Computed values

According to DFT-LDA, the (010) facet of orthorhombic Hf₂ZrTiN₂ [#38] (11.2 Å slab) has a density of states within about 0.2 eV of the Fermi level of 0.788 states/eV per atom.